HSE06 with spin-orbit coupling gives LiSbS2 (P-3m1) an E_g,dir − E_g (HSE06+SOC) of 0.10 eV and a HSE06 band gap reduction due to spin-orbit coupling of 0.09 eV.